Calculated properties

formula; space group; theory; states at the Fermi level [per eV per atom]
TiTaGaC; P6₃mc; r2SCAN; 0.27
LaY₃; R3̄m; r2SCAN; 1.04
Pd₄Ag₃Zn; I4/mmm; r2SCAN; 0.23
Ca2MgPtO6; P21/c; r2SCAN; 0.35
Mo₅CrSi₂; P4̄m2; r2SCAN; 0.48
Mg15Fe; P-6m2; r2SCAN; 0.47
MgHf₅Co₆; Immm; r2SCAN; 0.32
ZrPdCuIn; F4̄3m; r2SCAN; 0.37
Y₆PtSe₅; C2/m; r2SCAN; 0.26
Sn₄AsTe₂Se; P2/m; r2SCAN+rVV10; 0.33
NbCo₈; I4/mmm; r2SCAN; 0.82
SrIr₂GeSi; I4mm; r2SCAN; 0.24
Ba₈Cu₃In₄N₅; Immm; r2SCAN+rVV10; 0.24
Ba₂CaPdO₆; Fm3̄m; r2SCAN; 0.74
Pd3Pt2Sn2; C2/m; r2SCAN; 0.37
ZrTa8Nb2; C2/m; r2SCAN; 1.40